Formula, Case, Method, Remark, Result
the reaction N2O* → NO* + N* on Rh(111) precovered with 1.9 (Cp) per nm², 1.57 nm² cell, harmonic transition-state theory on r2SCAN+rVV10//rev-vdW-DF2, the same calculation in rev-vdW-DF2 missed its lab check on clean surfaces' barriers; the slab's lower magnetic state isn't used, "log10 of the forward rate constant in s⁻¹ (200 °C) 8.7; log10 of the forward rate constant in s⁻¹ (300 °C) 9.4; log10 of the forward rate constant in s⁻¹ (400 °C) 10.0; log10 of the backward rate constant in s⁻¹ (300 °C, per site at unit coverages) -7.2; log10 of the reaction probability per collision from the gas (300 °C, if the layer doesn't block it) 0.0"
decomposition of surface-bound CH₃N(CH₃)CH₂CHN(CH₃)CH₃ to surface-bound CH₃N(CH₃)CH₂CH and N(CH₃)₂ on aluminum-terminated NiAl(100), -, harmonic transition-state theory on RPBE//rev-vdW-DF2, -, "log10 of the forward rate constant in s⁻¹ (200 °C) 6.9; log10 of the forward rate constant in s⁻¹ (300 °C) 8.1; log10 of the forward rate constant in s⁻¹ (400 °C) 9.0; log10 of the backward rate constant in s⁻¹ (300 °C, per site at unit coverages) -7.3"
reaction Mo(N(CH3)2)4* → Mo(N(CH3)2)3* + N(CH3)2* on Mo(110) precovered with 5.7 CH3 per nm², in-plane cell area 1.75 nm², harmonic transition-state theory on r2SCAN+rVV10//rev-vdW-DF2, "the same calculation in rev-vdW-DF2 missed its lab check on clean surfaces' barriers; may be too fast, as any rise to the separated fragments isn't counted", log10 of the forward rate constant in s⁻¹ (200 °C) 7.8; log10 of the forward rate constant in s⁻¹ (300 °C) 8.6; log10 of the forward rate constant in s⁻¹ (400 °C) 9.2
dissociation of adsorbed Ir(CH₂CH)(acac) into adsorbed Ir(CH₂CH) and adsorbed acetylacetonate on the (100) surface of Ir, acac: acetylacetonate, harmonic transition-state theory on rev-vdW-DF2, this method missed its lab check on barriers, "log10 of the forward rate constant in s⁻¹ (200 °C) 4.5; log10 of the forward rate constant in s⁻¹ (300 °C) 6.2; log10 of the forward rate constant in s⁻¹ (400 °C) 7.4; log10 of the backward rate constant in s⁻¹ (300 °C, per site at unit coverages) 6.3"
reaction Ru(cyclo[C(CH2CH3)CCHCHCH])(dmpd)* → Ru(dmpd)* + cyclo[C(CH2CH3)CCHCHCH]* on Ru(10-15), "dmpd: 2,4-dimethylpentadienyl", harmonic transition-state theory on rev-vdW-DF2, "this method missed its lab check on barriers; an adsorbate's ring lies on the surface, and has nearly left its metal", log10 of the forward rate constant in s⁻¹ (200 °C) 3.3; log10 of the forward rate constant in s⁻¹ (300 °C) 5.1; log10 of the forward rate constant in s⁻¹ (400 °C) 6.4